A (170) slab of CaNiIn2 (space group Cmcm, no. 63) (non-spin-polarized) was studied in DFT-r2SCAN, where its surface energy equals 0.85 J/m².
A (11-1) slab of HfVO4 (space group P2/c, no. 13) was studied in DFT-r2SCAN, where its surface energy equals 1.06 J/m².
Within r2SCAN+rVV10, the (310) surface of TlSeS (space group C2) is found to have a surface energy of 0.26 J/m².
The (0001) surface of Ti5Sn3 (space group P63/mcm) was studied in DFT-r2SCAN, where its surface energy equals 1.51 J/m².
A (001) slab of perovskite dysprosium orthogallate was studied in r2SCAN+U, where its surface energy equals 1.59 J/m².
A (010) slab of thorium monosilicide (ThSi) (space group Pnma, no. 62) was studied in DFT-r2SCAN, where its surface energy equals 1.17 J/m².
Within DFT-r2SCAN, the (131) surface of Ta3Nb2B6 (space group Cmmm) is found to have a surface energy of 2.94 J/m².
Within DFT-r2SCAN, the (100) surface of SrBiO3 (space group P21/c) is found to have a surface energy of 0.70 J/m².
Within DFT-r2SCAN, a (104) slab of NiRh3Zn4 (space group P4/mmm, no. 123) (non-spin-polarized) is found to have a surface energy of 1.87 J/m².
Within DFT-r2SCAN, a (102) slab of Mn5CuGa4 (space group P4/mmm, no. 123) is found to have a surface energy of 1.45 J/m².
The (211) surface of CdVO3 (space group Pnma) was studied in DFT-r2SCAN, where its surface energy equals 0.92 J/m².
A (401) slab of Cu6Al5 (space group Cm, no. 8) was studied in DFT-r2SCAN, where its surface energy equals 1.04 J/m².
A (11-21) slab of magnesium stannide (Mg2Sn) (space group P-62m, no. 189) was studied in DFT-r2SCAN, where its surface energy equals 0.61 J/m².
Within DFT-r2SCAN, the (112) surface of Pd4TlAs3 (space group Imm2) is found to have a surface energy of 0.70 J/m².
A (010) slab of KSi3As3 (space group Pbam, no. 55) was studied in DFT-r2SCAN, where its surface energy equals 0.31 J/m².
A (201) slab of MgTi3N4 (space group Cmmm, no. 65) was studied in DFT-r2SCAN, where its surface energy equals 1.40 J/m².